Simulation summary

r2SCAN+D3(BJ)-ATM predicts that Ge₂Pd₄Si₂Zr₃ (C2/m) has a density of states within about 0.4 eV of the Fermi energy of 0.329 states/eV per atom.
LDA gives the (1 0 0) Au₂InNi surface (I4/mmm) (6.1 Å thin film) a density of states within about 0.2 eV of the Fermi energy of 0.638 states/eV per atom.
PET-MAD-S 1.6 (machine-learned potential) predicts that a freestanding sheet of NbTe₄W (remark: doubtful: the cell and its end members may not have kept one structure) has an alloy formation energy referenced to the corresponding WTe₂ and NbTe₂ sheets of -14.97 meV per atom.
GGA-PBEsol predicts that the (1 1 0) Al₂Sc₃Zn₄ surface (C2/m) (7.7 Å thin film) has a surface energy σ of 1.69 J m-2.
PBEsol+DMFT predicts that the (112̄0) O₆Ta₂V surface (P3̄1m) (10.3 Å thin film) has a largest paramagnetic-state d-shell local moment at long times of 2.943 μB and a maximum instantaneous local moment of a d shell of 3.026 μB.
r²SCAN predicts that FeNi₄Pd (C2/m) has an E_f of -0.05 eV/atom.
GGA-PBEsol gives Hf4CuSi (P4/mcc) a density of states within about 0.4 eV of the Fermi energy of 0.943 states/eV per atom.
GGA-PBEsol gives the (100) surface of MnPtCu2 (I4/mmm) (3.7 Å film) a surface energy σ of 2.00 J m-2.
HSE predicts that Cd₄HgSe₂Te₃ (R3m) has an E_f of -0.58 eV/atom.
PBEsol+SOC gives CoP₂U (P4/nmm) (remark: doubtful) a magnetic moment of 0.21 μB/atom.
r2SCAN+D4 predicts that a freestanding sheet of AgCuS₆ (C2/m) (1-layer) has a density of states within about 0.2 eV of the Fermi energy of 0.339 states/eV per atom.
PET-MAD-S 1.6 (machine-learned potential) predicts that tin on the indium site in Hf₃In₃Rh₂ (P31m) (sublattice concentration 1/18) has a substitution energy E_sub of 0.11 eV.